Formula & Space group & Theory & Remark & Enthalpy of mixing ΔH_mix from the Pm-3m end members SrTiO3 and SrHfO3 [meV per atom] \\
\hline
Sr2HfTiO6 & Fm-3m & vdW-DF-cx & doubtful: the cell and its end members may not have kept one structure & 5.236 \\